Q: What does PBE0@PBE give for a 2D sheet of α-PtO2 [P63mc] (layer count 2)?
A: The CBM depth below vacuum is 4.77 eV.

Task: estimate the DFT-PBEsol result for the (100) facet of ordered In0.4Ga0.6As [C2] (slab thickness = 9.2 Å).
Answer: CBM depth below vacuum 4.00 eV

Q: What does PBE+D3(BJ) give for a sheet of BiSbSeTe2?
A: The CBM depth below vacuum is 4.49 eV.

Task: estimate the DFT-r2SCAN result for a 2D sheet of In6Se5S [Cm] (layer count 2) (remark: doubtful).
Answer: CBM depth below vacuum 4.46 eV

Task: estimate the DFT-PBE result for the (11-20) facet of CdPb3S4 [R-3m] (slab thickness = 6.2 Å).
Answer: CBM depth below vacuum 4.28 eV

Task: estimate the DFT (LDA) result for a 2D sheet of ordered In0.25Ga0.75Se [Cm] (layer count 2) (remark: doubtful).
Answer: CBM depth below vacuum 4.48 eV

Q: What does WC give for the (010) facet of Bi2Sb2Se3Te3 [Cm] (slab thickness = 8.4 Å)?
A: The CBM depth below vacuum is 4.14 eV.

Experimentally, SnS2 (P-3m1) has an electron affinity of 4.16 eV (single crystal, 300 K, slight surface contamination, possible band bending, XPS and IPES).
Task: estimate the PBE+D3(BJ) result for a 2D sheet of 4H-SnS2 [P63mc] (layer count 2).
Answer: CBM depth below vacuum 5.26 eV